Computed values

r2SCAN meta-GGA gives Li2GaRhO4 in P2/m a mean distance from the Ga site to its 6 nearest neighbours of 2.003 Å.

r2SCAN meta-GGA gives Ga2Si2O7 in No. 12 a mean distance from the Ga site to its 6 nearest neighbours of 2.019 Å.

r2SCAN meta-GGA predicts that Sc5GaN6 in No. 10 has a mean distance from the Ga site to its 6 nearest neighbours of 2.205 Å.